First-principles data

We ran DFT-LDA on Li$_{2}$CrSe$_{2}$ [P$\bar{4}$m2, tetragonal] and found that its formation energy from the elements is -0.67 eV/atom.